compound & space group & case & method & remark & surface energy [J/m²] \\
\hline
UIr3 & Pm-3m & (111) surface, 9.2 Å film & r²SCAN & - & 2.24 \\
hexagonal In₃RuY₂ (101̄0) surface & P6₃/mmc & 10.0 Å film & r2SCAN+SOC & doubtful: it includes the strain energy of another functional's geometry & 1.04 \\
trigonal In₂N₃Sc (101̄0) surface & P3̄m1 & 5.6 Å film & SCAN+rVV10 & doubtful: it includes the strain energy of another functional's geometry & 2.78 \\
monoclinic Br₄Cl₂RuTl₂ (1 1 0) surface & C2/m & 11.3 Å film & r²SCAN & - & 0.08 \\
Ti2Ni3Cu3 & R32 & (10-10) surface, 5.9 Å film & GGA-PBEsol & - & 2.30 \\
monoclinic Ge₃Mo₂ (1 0 0) surface & C2/m & 11.1 Å film & BEEF-vdW & doubtful: it includes the strain energy of another functional's geometry & 1.12 \\
AuGaSe2 & I-42m & (101) surface, 15.4 Å film & r2SCAN-L & doubtful: it includes the strain energy of another functional's geometry & 0.25 \\
Na2LiPSe4 & I-4 & (100) surface, 3.6 Å film & GGA-PBEsol & - & 0.28 \\
monoclinic Co₂Mn₃ (0 0 1) surface & C2/m & 11.6 Å film & PET-OMat-S (machine-learned potential) & - & 2.87 \\
KAsF6 & R-3m & (11-20) surface, 15.0 Å film & WC & - & 0.09 \\
monoclinic BrHK₂S (0 1 0) surface & P2₁/m & 12.0 Å film & mBEEF & doubtful: it includes the strain energy of another functional's geometry & 0.26 \\
orthorhombic Mo₂Nb₂Zr (0 0 1) surface & Cmcm & 7.0 Å film & HSE03 & doubtful: it includes the strain energy of another functional's geometry & 2.38 \\
Na3GaI4 & I4/mmm & (100) surface, 9.6 Å film & MACE-MPA-0 (machine-learned potential) & - & 0.08 \\
tetragonal InRuSc₂ (1 1 0) surface & P4/mmm & 6.9 Å film & GGA-PBEsol & - & 1.63 \\
HfCu4Zn4 & I4/mmm & (100) surface, 8.4 Å film & r²SCAN & - & 1.57 \\
tetragonal Ca₃N₆W₂ (1 0 1) surface & I4/mmm & 11.4 Å film & HSE & doubtful: it includes the strain energy of another functional's geometry & 0.95 \\